Calculated properties

With r2SCAN meta-GGA, we obtain for a (110) slab of lanthanum yttrium oxide LaY3O6 (space group Ia-3) (YO-terminated, with O and Y2O2 beneath and, on the other side, O-terminated, with YO, O and 2 La beneath) a surface energy averaged over both terminations of 1.19 J m⁻², an energy of occupied surface states above the valence band maximum of 0.24 eV, a lowest empty surface level below the bottom of the conduction band of 0.92 eV and a half the trace of the mean surface stress tensor (tensile positive) of 0.4 N/m.

With r2SCAN meta-GGA, we obtain for a (211) slab of Ni-Hg compound NiHg4 (space group Im-3m) (terminated by 2 Hg, with NiHg2 beneath and, on the other side, NiHg2-terminated, with 2 Hg beneath) a surface energy averaged over both terminations of 0.77 J m⁻² and a half the trace of the mean surface stress tensor (tensile positive) of 0.5 N/m.